When SbOI3 (C2/m) is calculated with r²SCAN+D3(BJ), the mean atomic volume is 31 Å^3/atom.

When Cu2MnTiS4 (Fmm2) is calculated with hybrid DFT (HSE06), the mean atomic volume is 20 Å^3/atom.